DFT results

An O atom (of a hydroxyl; neighbours Ga at 1.95 Å (which has 5 O), In at 2.28 Å (6 O); H at 0.964 Å; 0.96 Å from the defect) at interstitial H (charge -1; as a hydroxyl; nearest metals Ga at 2.4 Å, Zn at 2.8 Å, In at 2.9 Å, Ga at 3.0 Å and Ga at 3.2 Å) in InGaZnO$_4$ (amorphous, low density, 5.24 g/cm³) was studied in r2SCAN ΔSCF (remark: a learned potential made the glass; it may ionize in a larger cell; metals trap two of the electrons, and in HSE06 such forms are almost never as stable as charge +1; includes a lasting rearrangement of the glass; without the cell's charged background, about 0.2 eV higher per unit of positive charge), where its O 1s chemical shift in binding energy, referenced to the average of all O sites in the defect-free film equals 1.25 eV.